Simulation summary

Crystal, System, Theory, Remark, Mg 2p3/2 XPS binding energy referred to the vacuum level of the surface before adsorption and calibrated to a single measured peak [eV]
clean MgO(100) slab, "surface Mg atom (bonded to 5 O, and to Cl of the adsorbate; 0.1 Å above the adsorbate-free surface's top heavy atom; one of 4 alike) beside intact adsorbed ZrCl4, θ = 0.71 nm⁻²", PBEsol ΔSCF on r²SCAN+rVV10 geometries, "its lab check passed, but had no case like this; its calibration, in a metal, may not carry over; a bond of the surface opens", 53.88